titanium disilicide in #63, C interstitial migration | PBEsol on rescaled r2SCAN geometries (remark: not checked against measurements) | diffusion barrier in the (010) plane without zero-point correction 1.75 eV | activation energy for migration in the (010) plane including r2SCAN zero-point energy 1.71 eV
one Se atom on free-standing pristine monolayer 1H-MoS2 | r2SCAN+rVV10 (remark: barely checked against measurements) | Eb (most stable site, vs. free atom, positive when bound) 1.51 eV
reaction CH3OH* → CH3* + OH* on Mo(110) precovered with 2.3 (Cp) per nm², slab cell with a surface area of 1.75 nm² | harmonic transition-state theory on r2SCAN+rVV10//rev-vdW-DF2 (remark: the same calculation in rev-vdW-DF2 missed its lab check on clean surfaces' barriers; any barrier to entering the layer is left out) | log10 of the reactive uptake coefficient at 300 °C, excluding site blocking by the layer -3.3
dititanium nitride(0 0 1) slab in #136, anti-rutile-type structure, 18.1 Å slab, relaxed in the 1×1 cell, cut between atomic planes 1.51 Å apart, with Ti and N outermost on both sides, for the outermost N atom | r2SCAN meta-GGA (remark: r2SCAN probably overstates the clean faces' magnetism) | outward displacement from the ideal bulk position -0.04 Å | magnitude of the lateral shift from the unrelaxed bulk position 0.00 Å | Bader charge -1.70 e | shortest nitrogen-titanium distance 1.926 Å | atomic moment μat 0.00 μB
gas-phase reaction MoCp2 + SiH3NHSiH3 → MoH(N(SiH3)2)Cp2, second reactant: a molecular model of an imide bridge; surface modeled: silicon nitride | r2SCAN-D4//ωB97X-D3(BJ) (remark: not checked against measurements) | reaction enthalpy ΔHr (298 K) -115.2 kJ/mol
product complex of the gas-phase protolysis Cu(P(CH3)3)(acac) + HI → Cu(P(CH3)3)I + Hacac, singlet; Hacac: acetylacetone (enol), acac: acetylacetonate | ωB97X-D3(BJ) | H-O internuclear distance for the bond formed in going from reactants to products 1.01 Å | MBO(H–O) for the bond formed during the reaction 0.85
amorphous mixed oxide of indium, gallium and zinc in the atomic proportions 2:1:3, O atom (neighbours Ga at 1.83 Å (which has 4 O), Zn at 1.91 Å (4 O), In at 2.08 Å (5 O)), quenched sample no. 3, free of defects | r2SCAN meta-GGA (remark: not checked against measurements; a learned potential made the glass) | initial-state O 1s core-level binding energy shift relative to the O average in the defect-free film -0.08 eV
Gd-doped Pbcn HfO2 (6.25 cat.% Gd) with compensating O vacancies on 1.56% of O sites, polar-phase (001) in-plane lattice, ε∥ = -2%, this phase in its lowest-energy epitaxial orientation, single quasirandom Hf30Gd2O63 supercell | r2SCAN+rVV10 (remark: not checked against measurements) | min(apc, bpc, cpc) 4.936 Å | intermediate edge length of the pseudocubic cell 5.146 Å | largest pseudocubic lattice parameter 5.670 Å
hydroxylated MgO(111) (13.1 bridging OH/nm²) after OH → Br exchange at 9.8 sites per nm², removal of one surface atom as MgBr2(g), 0.92 nm² slab cell | r2SCAN+rVV10 (remark: not checked against measurements; a rebuilt layer, which a real surface needn't reach; an upper bound) | lowest-energy removal cost among the sites examined, any ligands taken off the surface 2.03 eV
aqueous cleavage of the Si-N bond of SiCl(OH)2-NHSiH3 (a cluster model of nitride with leftover Cl) by two HF, associative reaction path, 1 M etchant as a preformed complex, 3 added explicit waters | PBE0-D3(BJ)/SMD//B3LYP-D4 (remark: this method missed its lab check) | G_rel of the reactant complex (RC) at 25 °C, with the infinitely separated reactants set to zero 21.0 kJ/mol | free energy of activation from the separated reactants to the first transition state at 25 °C (Si–F bond formation with 2 hydrogen transfers) 52.4 kJ/mol | relative Gibbs energy of intermediate 1 (adduct, 25 °C, separated reactants = 0) 13.3 kJ/mol | relative free energy of the second transition structure (H transfer) at 25 °C, with the sum of the isolated reactants set to zero 16.4 kJ/mol | Gibbs free energy of the second intermediate (adduct) relative to the separated reactants at 25 °C -12.9 kJ/mol | G_rel of the 3rd TS (Si-N bond-breaking step, T = 25 °C, zero at isolated reactants) 10.1 kJ/mol
sapphire (aluminium oxide), Rh_{Al} defect, charge -3, spin 1/2, about C1 symmetry, nucleus: O with 3 Al at 1.79 to 1.86 Å and 1 Rh at 2.12 Å, 2.12 Å from the atom with the most spin | r2SCAN on HSE06 geometries (remark: this charge is never the stable one) | ¹⁷O nuclear quadrupole coupling e²Qq/h -1.26 MHz | site spin magnetisation (Voronoi-cell integration) 0.059 electrons
amorphous Ga-Zn oxide (Ga:Zn = 5:1), O atom (bonded to 3 Ga; 2.80 Å from the defect) at an O vacancy (charge 0; the missing O was bonded to 3 Ga and 1 Zn; nearest metals Ga at 1.6 Å, Ga at 1.8 Å, Ga at 2.1 Å, Zn at 2.7 Å and Ga at 3.5 Å) | LAK on r2SCAN geometries (remark: such values missed their lab check; a learned potential made the glass) | C_Q (e²qQ/h) of ¹⁷O 5.18 MHz
tetragonal (P4mm) PbTiO3(001) sandwiched between short-circuited Ir(001) electrodes, film of 16 cation layers, bottom termination TiO2, top termination PbO, face-centred cubic Ir electrodes matched to the film lattice, ideal abrupt interfaces, single-domain, P directed toward the bottom interface | TASK on r2SCAN+rVV10 geometries (remark: not checked against measurements; carriers spilled into the film in r2SCAN+rVV10, so barriers and fields reflect a pinned band edge, not the interface) | Ez in the film (+z along the out-of-plane polarization) -4.7 MV/cm
rearranged form of amorphous HfO2 with F, then modified (O replaced by 2 F: 3.3 per nm²), recoil ejection of HfF5 from the surface, kick along the outward normal to the group HfF5 as a whole with ligands that it shared with its neighbours, which has 1 Hf-O, 1 Hf-F and 4 F-Hf bonds to the surface and whose Hf lies 2.21 Å below the highest atom, 1.19 nm² cell at 0 K | r2SCAN meta-GGA (remark: not checked against measurements; a learned potential made the glass) | E_removal (neutral HfF5 to infinite separation, unrelaxed) 14.56 eV
amorphous indium-gallium oxide (1:5 In:Ga), Ga atom (bonded to 4 O; 3.47 Å from the defect) at an O vacancy holding one H (charge -1; as H on metal; the missing O was bonded to 3 Ga; nearest metals Ga at 1.4 Å, Ga at 1.9 Å, Ga at 2.0 Å, Ga at 3.2 Å and Ga at 3.5 Å) | HSE06 on r2SCAN geometries (remark: such values missed their lab check; a learned potential made the glass; metals trap two of the electrons, and in HSE06 such forms are almost never as stable as charge +1) | C_Q(⁷¹Ga) -19.8 MHz
layered hexagonal (held flat) GaN with Zn on 16.7% of the cation sites and Ti on 16.7% of the cation sites, clamped to the wurtzite phase's (0001) plane at +2% biaxial strain, one quasi-random Ga32Zn8Ti8N48 cell | r2SCAN+rVV10 | effective number of nearest neighbors of N 3.4 | mean bond distance of N to its bonded neighbours 1.916 Å